First-principles data

r2SCAN+rVV10 gives CdSe (cadmium selenide) [No. 176] (at a temperature of 300 K) a phonon thermal conductivity of 0.90 W m⁻¹ K⁻¹, a lattice thermal conductivity without isotope scattering of 0.91 W m⁻¹ K⁻¹, a κ_lat (grain size 100 nm) of 0.71 W m⁻¹ K⁻¹, a lattice thermal diffusivity α_L of 0.79 mm²/s, a constant-volume heat capacity of 1.15 MJ/(m³ K) and an anharmonic phonon line width in % of frequency (heat-capacity-weighted average) of 4.0. As measured, CdSe (wurtzite, P63mc) has a thermal conductivity of 0.09 W/(cm K) (300 K).

DFT (r2SCAN) gives Ca2Al2O5 [Ima2] (at 300 K) an a-axis lattice thermal conductivity of 4.7 W m⁻¹ K⁻¹, a lattice thermal conductivity κ_l in the b direction of 5.6 W m⁻¹ K⁻¹ and a lattice thermal conductivity along [001] of 6.3 W m⁻¹ K⁻¹.

DFT (r2SCAN) gives RhLaBa3O6 [No. 167] (at a temperature of 300 K) a phonon thermal conductivity of 4.4 W m⁻¹ K⁻¹, a lattice thermal conductivity without isotope scattering of 4.5 W m⁻¹ K⁻¹, a κ_lat (grain size 100 nm) of 3.2 W m⁻¹ K⁻¹, a lattice thermal diffusivity α_L of 2.1 mm²/s, a constant-volume heat capacity of 2.14 MJ/(m³ K) and an anharmonic phonon line width in % of frequency (heat-capacity-weighted average) of 2.1.

DFT (r2SCAN) predicts that Gd3SbO3 [No. 12] (at a temperature of 300 K) has an a-axis lattice thermal conductivity of 2.1 W m⁻¹ K⁻¹, a lattice thermal conductivity κ_l in the b direction of 3.6 W m⁻¹ K⁻¹ and a lattice thermal conductivity along [001] of 2.0 W m⁻¹ K⁻¹.